According to HSE, Ag3TlZrS4 in P-43m (-1% biaxial strain in the (001) plane) has a computed band gap of 2.86 eV.
At the GGA-PBEsol level, LaFe<sub>4</sub>Al<sub>8</sub> in I4/mmm (under 5 GPa pressure) shows a bulk modulus of 145 GPa.
At the HISS level, TaZrSe<sub>2</sub> in P6<sub>3</sub>/mmc shows an elastic constant C33 of 330.8 GPa, an elastic constant C44 of 4.38 GPa and a Poisson's ratio (Hill average) of 0.362.
At the SevenNet-0 (machine-learned potential) level, Ni2N in Pbcn (remark: doubtful: it relaxed to a cell whose proportions differ from the given one's by over 8%) shows a shear modulus (Hill average) of 20.46 GPa, a Young's modulus (Hill average) of 59.53 GPa, a Poisson's ratio (Hill average) of 0.455, a longitudinal speed of sound in a polycrystal of 5.659 km/s, a transverse speed of sound in a polycrystal of 1.627 km/s and an elastic Debye temperature of 261.6 K.
According to r²SCAN, ZrMnPd<sub>6</sub> in P4/mmm has a magnetic moment of 0.56 μB/atom.
At the PET-OMat-S (machine-learned potential) level, Ga<sub>3</sub>Al<sub>5</sub>N<sub>7</sub>Sb in P3m1 shows an elastic constant C11 of 261.2 GPa, an elastic constant C12 of 84.69 GPa, an elastic constant C13 of 6.73 GPa, an elastic constant C33 of 71.91 GPa and an elastic constant C44 of -1.89 GPa.
According to HSE06+D3(BJ), ScOBr in Pmmn has a computed band gap of 4.85 eV.
According to GGA-PBEsol, CuCd<sub>2</sub>ScTe<sub>4</sub> in I-42m (in the CuCd<sub>2</sub>GaTe<sub>4</sub> lattice) has a shear modulus (Hill average) of 8.55 GPa, a Young's modulus (Hill average) of 24.44 GPa, an elastic constant C11 of 64.66 GPa, an elastic constant C12 of 54.81 GPa and an elastic constant C13 of 53.18 GPa.
At the r²SCAN level, IrCo<sub>6</sub>Ni<sub>5</sub> in Cmmm (under uniaxial strain of +1.5% in the [001] direction) shows a volume of 11.1 Å³/atom.
At the GW (G₀W₀@PBEsol) level, C<sub>2</sub>H<sub>5</sub>N<sub>3</sub>S<sub>3</sub> in Cc shows a computed smallest direct gap of 3.578 eV.
At the MACE-MPA-0 (machine-learned potential) level, YRu12B6 in R-3m shows a lowest optical phonon at the zone centre (negative if imaginary) of 72.16 cm⁻¹.
At the GGA-PBEsol level, ZrPt<sub>6</sub>Cu in P4/mmm (under 16 GPa pressure) (remark: doubtful: two programs disagree under PBEsol) shows a refractive index at 193 nm of 1.287.
According to r²SCAN, SnCdSeTe in Pmmm (under 2 GPa pressure) has a density of states within about 0.2 eV of the Fermi level of 0.166 states/eV per atom.
At the PET-MAD-S 1.6 (machine-learned potential) level, Ta<sub>2</sub>W<sub>3</sub>Mo<sub>2</sub> in R-3m (under biaxial strain of +2% in the (0001) plane) shows a volume of 16.8 Å³/atom.
At the WC level, RuO<sub>2</sub> in C2/m (under biaxial strain of +0.5% in the (001) plane) shows a density of states within about 0.2 eV of the Fermi level of 0.553 states/eV per atom.
According to r2SCAN0, Au<sub>2</sub>AlGaSe<sub>4</sub> in I222 has a computed smallest direct gap of 2.515 eV.
When COS (F0_2, R3m) at ambient pressure is measured, a = 6.21, c = 5.87 Å (below 135 K). According to HSE06+D3, COS in R3m (under 4.5 GPa pressure) has a lattice constant a of 5.540 Å, a lattice constant c of 5.538 Å, a density of 2.033 g/cm³, a mean distance to the nearest neighbour of 1.287 Å, a shortest distance from O to its first shell of neighbours of 1.161 Å and a longest distance from O to its first shell of neighbours of 1.161 Å.
At the GGA-PBEsol level, Cs<sub>2</sub>CdPb in Cmcm shows a volume of 45.4 Å³/atom.
At the HSE level, Nb<sub>3</sub>MoAs<sub>6</sub> in Cm shows a computed band gap of 0.00 eV.
According to GGA-PBEsol, TiAlRu in Pmma has a computed band gap of 0.00 eV.
At the rVV10 level, C3H3BrN2O3 in P21/m (-0.5% biaxial strain in the (100) plane) shows a volume of 11.6 Å³/atom.
According to TASK, Sr<sub>3</sub>AsClBr<sub>2</sub> in P4/mmm (under biaxial strain of +0.5% in the (001) plane) has an electron effective mass of 0.44 m_e.
At the GGA-PBEsol level, SrCaRu<sub>2</sub>O<sub>6</sub> in C2/m shows an elastic Debye temperature of 556.4 K.
According to SCAN+rVV10, Cs<sub>3</sub>FeO<sub>4</sub> in I4/mmm (remark: doubtful: it includes the strain energy of another functional's geometry) has a formation energy of -1.48 eV/atom.
At the GGA-PBEsol level, GaAl<sub>4</sub>N<sub>2</sub>As<sub>3</sub> in I-4m2 shows a formation energy of -0.42 eV/atom.
According to PBEsol+DMFT, Co3SiTe4 in I-42m has a computed band gap of 0.00 eV.
At the r2SCAN+D3(BJ) level, C<sub>10</sub>H<sub>10</sub>O<sub>4</sub>Te<sub>2</sub> in P-1 (under 1 GPa pressure) shows a volume of 10.5 Å³/atom.
At the GGA-PBEsol level, Ag<sub>6</sub>HgGa in P4/mmm shows a bulk modulus of 110 GPa.
At the GGA-PBEsol level, Nb2Fe3Co in P63/mmc shows a lattice constant a of 4.682 Å, a lattice constant c of 7.808 Å, a density of 9.238 g/cm³, a mean distance to the nearest neighbour of 2.466 Å, a shortest distance from Co to its first shell of neighbours of 2.386 Å and a longest distance from Co to its first shell of neighbours of 2.386 Å.
According to r²SCAN, InBi in P4/nmm (under biaxial strain of +1.6% in the (110) plane) (remark: doubtful: the k-mesh, or the interpolation on it, may be too coarse) has a density of states within about 0.2 eV of the Fermi level of 0.236 states/eV per atom and a mean Fermi velocity of 5.800 10⁵ m/s.
According to optB88-vdW, Ba3CaS4 in P4/mmm has a computed band gap of 2.20 eV.
According to mTASK, C<sub>31</sub>H<sub>27</sub>NO in P1 has a computed band gap of 2.53 eV.